Simulation summary

[r2SCAN+U, with HSE06's ε∞] lithium cobalt phosphate (No. 9): maximum thickness-extensional electromechanical coupling k_t² = 3.3 %, highest longitudinal piezoelectric g constant = 123.6 mV m/N, maximum energy harvesting figure of merit e31,f²/ε = 3.9 GPa, largest squared coupling factor of the thickness-shear mode = 6.6 %
[r2SCAN+rVV10] silver magnesium gallium telluride (AgMg2GaTe4) (No. 121): maximum thickness-extensional electromechanical coupling k_t² = 0.2 %, largest d33 over all crystal orientations = 2.6 pC/N, maximum longitudinal piezoelectric constant e33 = 0.10 C/m2, maximum e31,f = 0.11 C/m2, highest longitudinal piezoelectric g constant = 32.8 mV m/N, maximum energy harvesting figure of merit e31,f²/ε = 0.2 GPa
[a symmetry test for piezoelectricity] lanthanum molybdenum oxide (LaMoO3) (No. 62): maximum thickness-extensional electromechanical coupling k_t² = 0.0 %, largest d33 over all crystal orientations = 0.0 pC/N, magnitude of the longitudinal piezoelectric coefficient d33 along c = 0.0 pC/N, maximum longitudinal piezoelectric constant e33 = 0.00 C/m2, maximum e31,f = 0.00 C/m2, highest longitudinal piezoelectric g constant = 0.0 mV m/N
[r2SCAN] magnesium zinc oxide (Mg3ZnO4) (No. 8): maximum thickness-extensional electromechanical coupling k_t² = 22.6 %, largest d33 over all crystal orientations = 23.3 pC/N, maximum longitudinal piezoelectric constant e33 = 1.70 C/m2, maximum e31,f = 1.78 C/m2, highest longitudinal piezoelectric g constant = 200.7 mV m/N, maximum energy harvesting figure of merit e31,f²/ε = 38.3 GPa